DFT results

r2SCAN predicts that tetragonal ZrCrP in P4/nmm has an average spin moment per Cr atom including induced moments of 2.54 Bohr magnetons.

r2SCAN predicts that orthorhombic Ti4Ir3Zn in Fmmm has a colour parameter L* of 78, an a* of 2, a yellowness (b*) of 5 and a chroma C* of 6.

r2SCAN gives monoclinic Ca3AgAl3 in C2/m a formation enthalpy of -0.27 eV/atom.

r2SCAN gives monoclinic Rb2SrCd2O4 in C2/m a VB1–VB2 splitting of 0.00 eV.

r2SCAN+U shifted to the HSE06 gap predicts that tetragonal Cs3VOF5 in I4mm has an energy at which direct absorption first reaches 1 per micrometre of 6.52 eV, a computed excess of the optical onset over the energy gap of 2.39 eV, an energy at which direct absorption first reaches 10 per micrometre of 6.58 eV, an optical absorption coefficient for vertical transitions at a wavelength of 589 nm of 0.00 per μm and an ideal solar cell efficiency for a 0.5 μm thick absorber with direct absorption only of 0.0 %.

r2SCAN predicts that orthorhombic DyRhGe2 in Immm has a Rh–Ge nearest-neighbor distance of 2.43 Å, a NN Ge–Ge separation of 2.46 Å, a Dy–Ge nearest-neighbor distance of 2.95 Å and a Dy–Rh nearest-neighbor distance of 3.16 Å.

r2SCAN gives orthorhombic NaNiPuSe3 in Cmcm an average volume per atom of 24.3 A^3/atom.

r2SCAN gives tetragonal Fe4Pd5Pt4 in I4/m a computed energy gap including spin-orbit interaction of 0.00 eV.